formula & symmetry & functional & height above the crystal of the lowest other structure that a search finds [meV per atom] \\
\hline
Na3Cd2In9 & Immm & a search for other structures (r²SCAN+rVV10, from learned potentials' guesses) & 13 \\
monoclinic V$_{5}$C$_{2}$ & C2/c & a search for other structures (r²SCAN, from learned potentials' guesses) & -49 \\
monoclinic SnZrO$_{4}$ & P2/c & a search for other structures (HSE06+D3, from learned potentials' guesses) & 0.0 \\
TaV2C & Cmcm & a search for other structures (r²SCAN, from learned potentials' guesses) & -24 \\